CH₃F* on the Si-terminated RhSi(011) surface (MnP structure type, axes b < a < c) by r²SCAN+rVV10//rev-vdW-DF2 (remark: the same calculation in rev-vdW-DF2 missed its lab check on binding energies) → harmonic free energy of adsorption at 10 Pa (200 °C) 0.66 eV, harmonic free energy of adsorption at 10 Pa (300 °C) 0.85 eV, harmonic free energy of adsorption at 10 Pa (400 °C) 1.05 eV
C2H2 adsorbed on Ru(0001) by RPBE//rev-vdW-DF2 (remark: the same calculation in rev-vdW-DF2 missed its lab check on binding energies) → harmonic free energy of adsorption at 10 Pa (200 °C) -1.21 eV, harmonic free energy of adsorption at 10 Pa (300 °C) -0.95 eV, harmonic free energy of adsorption at 10 Pa (400 °C) -0.70 eV